Computed values

r2SCAN+rVV10 predicts that HCOOH adsorbed on bare MgO(100) (coverage 0.71 per nm², intact) (remark: at best metastable, as a reacted form is lower in r2SCAN+rVV10) has an E_slab+ads − E_slab − E_ads,free of -0.63 eV.
HSE06 on r2SCAN geometries predicts that an O atom (neighbours Ga at 1.87 Å (which has 3 O), In at 2.17 Å (6 O), In at 2.21 Å (6 O); 2.49 Å from the defect) at an O vacancy (charge +1; the missing O was bonded to 1 In and 2 Ga; nearest metals Ga at 1.8 Å, Ga at 2.0 Å, In at 2.3 Å, In at 3.3 Å and Ga at 3.5 Å) in In-Ga-O in the amorphous phase (In:Ga at. ratio 1:2) (remark: not checked against measurements; a learned potential made the glass; it may ionize in a larger cell; this form is never the stable one in HSE06) has a contact hyperfine parameter for O-17 of -90.0 MHz, a principal value of A(¹⁷O) with the smallest magnitude of -76.0 MHz, a ¹⁷O hyperfine principal value (intermediate in magnitude) of -76.0 MHz and a principal value of A(¹⁷O) with the largest magnitude of -117 MHz.